When trigonal TiTaGaC in #164 (+3% biaxial strain in the (0001) plane, other dimensions held) is calculated with HISS, the calculated band gap is 0.0 eV.
We ran HSE06 on CdHgZn3S5 in Imm2 (on the lattice of CdHgZn3Se5) and found that its calculated smallest direct gap is 1.706 eV.
We ran r²SCAN on orthorhombic La$_2$Sc$_3$P$_4$As in #44 (+2.4% biaxial strain in the (010) plane) and found that its density of states within about 0.2 eV of the Fermi level is 0.073 states/eV per atom, its energy relative to the unstrained cell is 15.31 meV/atom and its mean in-plane stress, positive in tension is 4.196 GPa.
We ran HSE06 on orthorhombic yttrium manganese silicide YMn2Si2 in No. 69 (remark: doubtful) and found that its volume is 18 Å³ per atom.
When trigonal Cd$_3$Zn$_3$S$_2$Te$_4$ in #156 is calculated with HSE06, the lowest optical phonon at the zone centre (negative if imaginary) is 22.01 cm⁻¹.
We ran r²SCAN on tetragonal Cd$_2$TeS in #115 and found that its density is 5.316 g/cm³, its mean distance to the nearest neighbour is 2.643 Å, its mean distance from Te to its 4 nearest neighbours is 2.802 Å and its mean distance from S to its 4 nearest neighbours is 2.590 Å.
We ran HSE06 on monoclinic PbGe$_2$Br$_6$ in #12 and found that its calculated smallest direct gap is 4.152 eV.
We ran r2SCAN+SOC on trigonal In$_2$Al$_4$N$_3$P$_3$ in #156 and found that its volume is 17 Å³ per atom.
We ran HSE06 on triclinic AgGaCl$_3$Br in #1 (+2% uniaxial strain along [100]) and found that its lattice constant a is 6.274 Å, its lattice constant c is 6.704 Å, its density is 2.960 g/cm³, its mean distance to the nearest neighbour is 2.293 Å, its shortest distance from Cl to its first shell of neighbours is 2.193 Å and its longest distance from Cl to its first shell of neighbours is 2.196 Å.
When monoclinic TiAg$_2$In in #10 (on the lattice of ZrAg2In) is calculated with PBEsol+DMFT, the largest lasting moment of a d shell in the paramagnet is 0.545 μB, the largest instantaneous moment of a d shell is 1.773 μB and the mass enhancement of the quasiparticles is 1.412.
We ran CHGNet 0.3.0+D3(BJ) (machine-learned potential) on trigonal BaZrWO$_6$ in #149 and found that its shear modulus (Hill average) is 25.38 GPa, its Young's modulus (Hill average) is 68.24 GPa, its elastic constant C11 is 166.3 GPa, its elastic constant C12 is 102.1 GPa, its elastic constant C13 is 45.26 GPa and its elastic constant C33 is 62.10 GPa.
When InSbS2 in P4/mmm is calculated with MACE-MPA-0 (machine-learned potential) (remark: without LO-TO splitting), the highest zone-center phonon is 169 cm⁻¹.
We ran optB86b-vdW on L12 TiAl$_3$ (+4.5% shear strain between [110] and [001]) and found that its lowest optical phonon at the zone centre (negative if imaginary) is 247.3 cm⁻¹.
We ran r²SCAN on tetragonal Ti$_4$MoAl$_3$ in #139 and found that its density of states within about 0.2 eV of the Fermi level is 0.794 states/eV per atom.
When tetragonal CdZnGe$_2$Bi$_4$ in #82 (-4.5% biaxial strain in the (001) plane, other dimensions held) is calculated with GGA-PBEsol (remark: without LO-TO splitting), the highest zone-center phonon is 210 cm⁻¹.
When tetragonal W$_2$Ni$_4$Al$_3$Ge$_3$ in #139 is calculated with HSE06, the formation energy is -0.1 eV per atom.